Q: What does HSE06 give for orthorhombic K2Fe2TiO6 [C222_1]?
A: The largest atomic moment is 3.69 μB, the magnetisation is 0.00 T and the lead of parallel spins over the best other order is -285 meV per magnetic atom.

Task: estimate the r²SCAN+rVV10 result for triclinic Ag4ZnS3 [P1].
Answer: theoretical band gap 0.1 eV